Computed values

formula & case & theory & remark & surface-modification-induced change in vacuum level relative to the electrostatic potential at the slab center [eV] \\
\hline
initially bare Si(100), with buckled dimers (p(2×2)), after adsorbing 3.4 HBr per nm² & 1.18 nm² cell & r2SCAN+rVV10 & this method missed its lab check on level shifts & 0.24 \\
hydroxylated m-HfO$_{2}$($\bar{1}$11) (2.3 terminal and 2.3 bridging OH nm⁻²) after exchange of 0.8 OH nm⁻² for F & 1.31 nm² cell & rev-vdW-DF2//r2SCAN+rVV10 & - & -0.04 \\
β-phase Si$_{3}$N$_{4}$(0001) with 6.0 nm⁻² NH$_{2}$ and 6.0 nm⁻² NH, with 6.0 nm⁻² NH$_{2}$ exchanged for Br & 1.50 nm² cell & rev-vdW-DF2//r2SCAN+rVV10 & - & 2.12 \\